DFT results

LAK on r2SCAN geometries predicts that an In atom (bonded to 5 O; 3.91 Å from the defect) at interstitial H (charge -1; as H on metal; nearest metals In at 1.8 Å, In at 1.9 Å, In at 3.1 Å, In at 3.3 Å and Ga at 3.4 Å) in amorphous 3:1:1 indium-gallium-zinc oxide (remark: such values missed their lab check, which had only other elements; a learned potential made the glass; usually not the lowest form at this charge) has a ¹¹⁵In quadrupolar coupling constant C_Q of 244 MHz.
LAK on r2SCAN geometries gives an In atom (bonded to 6 O; 3.01 Å from the defect) at interstitial H (charge +1; as a hydroxyl; nearest metals Ga at 2.5 Å, Ga at 2.5 Å, Zn at 2.9 Å, In at 3.0 Å and In at 4.0 Å) in amorphous 1:2:1 indium-gallium-zinc oxide (remark: such values missed their lab check, which had only other elements; a learned potential made the glass; includes a lasting rearrangement of the glass) a ¹¹⁵In quadrupolar coupling constant C_Q of 215 MHz.
r²SCAN predicts that an In atom (bonded to 5 O; to 6 O without the defect; 2.36 Å from the defect) at an O vacancy holding two H (charge +2; as one H on metal and a hydroxyl; the missing O was bonded to 4 In; nearest metals In at 2.1 Å, In at 2.1 Å, In at 2.4 Å, In at 2.6 Å and In at 3.5 Å) in amorphous In2O3 (remark: such values missed their lab check, which had only other elements; a learned potential made the glass) has a ¹¹⁵In quadrupolar coupling constant C_Q of 128 MHz and a ηQ of 0.62.
LAK on r2SCAN geometries predicts that an In atom (bonded to 6 O; 3.04 Å from the defect) at interstitial H (charge -1; as a hydroxyl; nearest metals Zn at 2.4 Å, In at 2.5 Å, Zn at 2.8 Å, Zn at 2.8 Å and Zn at 2.9 Å) in amorphous In-Zn oxide (In:Zn = 2:1) (remark: such values missed their lab check, which had only other elements; a learned potential made the glass; it may ionize in a larger cell; metals trap two of the electrons, and in HSE06 such forms are almost never as stable as charge +1; includes a lasting rearrangement of the glass) has a ¹¹⁵In quadrupolar coupling constant C_Q of -217 MHz.
r²SCAN predicts that an In atom (bonded to 5 O; 2.61 Å from the defect) at an O vacancy (charge +2; the missing O was bonded to 3 In and 1 Ga; nearest metals In at 2.0 Å, In at 2.0 Å, Ga at 2.2 Å, In at 2.6 Å and Ga at 3.7 Å) in non-crystalline In-Ga oxide of metal composition In:Ga = 3:1 (remark: such values missed their lab check, which had only other elements; a learned potential made the glass) has a ¹¹⁵In quadrupolar coupling constant C_Q of -151 MHz and a ηQ of 0.29.
HSE06 on r2SCAN geometries predicts that an In atom (bonded to 5 O; to 4 O without the defect; 2.67 Å from the defect) at two interstitial H from a split H2 (charge 0; as one H on metal and a hydroxyl; the metals nearest to either H are Zn at 1.6 Å, In at 2.7 Å, In at 2.8 Å, Zn at 2.8 Å and In at 3.1 Å) in amorphous 2:1:2 indium-gallium-zinc oxide (remark: such values missed their lab check, which had only other elements; a learned potential made the glass) has a ¹¹⁵In quadrupolar coupling constant C_Q of -431 MHz.
HSE06 on r2SCAN geometries predicts that an In atom (bonded to 6 O; 3.59 Å from the defect) at interstitial H (charge -1; as H on metal; nearest metals In at 1.9 Å, In at 1.9 Å, In at 3.2 Å, In at 3.2 Å and In at 3.5 Å) in non-crystalline In-Zn oxide of metal composition In:Zn = 5:1 (remark: such values missed their lab check, which had only other elements; a learned potential made the glass; usually not the lowest form at this charge; includes a lasting rearrangement of the glass) has a ¹¹⁵In quadrupolar coupling constant C_Q of -269 MHz.
HSE06 on r2SCAN geometries gives an In atom (bonded to 6 O; 3.91 Å from the defect) at an O vacancy holding two H (charge 0; as two H on metals; the missing O was bonded to 2 In and 1 Ga; nearest metals Ga at 1.9 Å, In at 2.0 Å, In at 2.1 Å, In at 3.4 Å and In at 3.8 Å) in non-crystalline In-Ga oxide of metal composition In:Ga = 2:1 (remark: such values missed their lab check, which had only other elements; a learned potential made the glass; the structure isn't a minimum in HSE06; includes a lasting rearrangement of the glass) a ¹¹⁵In quadrupolar coupling constant C_Q of 211 MHz.
LAK on r2SCAN geometries predicts that an In atom (bonded to 5 O and 1 H; to 6 O without the defect; 2.10 Å from the defect) at an O vacancy holding two H (charge 0; as two H on metals; the missing O was bonded to 1 In and 3 Zn; nearest metals Zn at 1.9 Å, Zn at 2.0 Å, In at 2.1 Å, Zn at 2.7 Å and Zn at 2.9 Å) in amorphous In-Zn oxide (In:Zn = 1:2) (remark: such values missed their lab check, which had only other elements; a learned potential made the glass) has a ¹¹⁵In quadrupolar coupling constant C_Q of 146 MHz.
HSE06 on r2SCAN geometries gives an In atom (bonded to 5 O; 2.46 Å from the defect) at two interstitial H from a split H2 (charge 0; as one H on metal and a hydroxyl; the metals nearest to either H are In at 1.9 Å, In at 2.0 Å, In at 2.5 Å, In at 2.6 Å and In at 2.7 Å) in amorphous 10:1:1 indium-gallium-zinc oxide (remark: such values missed their lab check, which had only other elements; a learned potential made the glass; the sign means little, as η is near 1) a ¹¹⁵In quadrupolar coupling constant C_Q of 207 MHz.
r²SCAN predicts that an In atom (bonded to 6 O at 2.16 to 2.29 Å) in amorphous 2:3:1 indium-gallium-zinc oxide (defect-free, quenched sample 4) (remark: such values missed their lab check, which had only other elements; a learned potential made the glass) has a ¹¹⁵In quadrupolar coupling constant C_Q of -116 MHz and a ηQ of 0.84.
HSE06 on r2SCAN geometries predicts that an In atom (bonded to 6 O; to 5 O without the defect; 3.41 Å from the defect) at an O vacancy with one H 2.6 Å away (charge -1; as H on metal; the missing O was bonded to 2 In and 2 Zn; the metals nearest to the vacant site are In at 1.6 Å, In at 2.0 Å, Zn at 2.2 Å, Zn at 2.3 Å and Ga at 3.4 Å) in low-density a-InGaZnO4 (ρ = 5.24 g/cm³) (remark: such values missed their lab check, which had only other elements; a learned potential made the glass; metals trap two of the electrons, and in HSE06 such forms are almost never as stable as charge +1; the sign means little, as η is near 1) has a ¹¹⁵In quadrupolar coupling constant C_Q of -260 MHz.
LAK on r2SCAN geometries gives an In atom (bonded to 5 O; 3.31 Å from the defect) at an O vacancy (charge +2; the missing O was bonded to 3 Ga; nearest metals Ga at 1.6 Å, Ga at 2.4 Å, Ga at 3.1 Å, In at 3.3 Å and Ga at 3.6 Å) in non-crystalline In-Ga oxide of metal composition In:Ga = 1:5 (remark: such values missed their lab check, which had only other elements; a learned potential made the glass; includes a lasting rearrangement of the glass) a ¹¹⁵In quadrupolar coupling constant C_Q of -180 MHz.
r²SCAN predicts that an In atom (with a share of the trapped electrons; neighbours O at 2.10, 2.14, 2.25, 2.34 and 2.59 Å; nearest metal Ga at 2.91 Å; 1.86 Å from the defect) at an O vacancy with one H 2.6 Å away (charge -1; as H on metal; the missing O was bonded to 1 In and 2 Ga; the metals nearest to the vacant site are Ga at 1.4 Å, In at 1.9 Å, Ga at 2.1 Å, Zn at 3.1 Å and Ga at 3.4 Å) in amorphous 1:4:1 indium-gallium-zinc oxide (remark: such values missed their lab check, which had only other elements; a learned potential made the glass; metals trap two of the electrons, and in HSE06 such forms are almost never as stable as charge +1) has a ¹¹⁵In quadrupolar coupling constant C_Q of -182 MHz and a ηQ of 0.54.
HSE06 on r2SCAN geometries gives an In atom (bonded to 6 O; to 5 O without the defect; 3.59 Å from the defect) at an O vacancy (charge +2; the missing O was bonded to 1 In and 2 Ga; nearest metals Ga at 1.9 Å, Ga at 2.1 Å, In at 2.4 Å, In at 3.4 Å and In at 3.6 Å) in non-crystalline In-Ga oxide of metal composition In:Ga = 1:1 (remark: such values missed their lab check, which had only other elements; a learned potential made the glass) a ¹¹⁵In quadrupolar coupling constant C_Q of -276 MHz.
r²SCAN predicts that an In atom (with a share of the trapped electrons; neighbours O at 2.13, 2.19 and 2.25 Å; nearest metal In at 2.90 Å; 4.35 Å from the defect) at interstitial H (charge -1; as a hydroxyl; nearest metals In at 2.6 Å, Zn at 2.6 Å, In at 2.7 Å, Ga at 2.8 Å and Ga at 3.0 Å) in amorphous 3:2:1 indium-gallium-zinc oxide (remark: such values missed their lab check, which had only other elements; a learned potential made the glass; it may ionize in a larger cell; metals trap two of the electrons, and in HSE06 such forms are almost never as stable as charge +1) has a ¹¹⁵In quadrupolar coupling constant C_Q of -313 MHz and a ηQ of 0.72.